amorphous Al2O3 with 7.2 OH per 100 Å² of surface, reaction PH2(tBu) → PH(tBu)* + H* (PH2(tBu) = (tert-butyl)phosphine), lateral cell area: 1.11 nm² by r2SCAN+rVV10 (remark: one patch of a glass that a learned potential made; the slab has a lower form) => d_TS(P–O) of the bond formed in the reaction 1.87 Å, d_TS(H–Al) of the bond formed in the reaction 1.69 Å, d_TS(P–H) of the bond cleaved in the reaction 1.85 Å, lower limit of the transition-state imaginary frequency 98 cm-1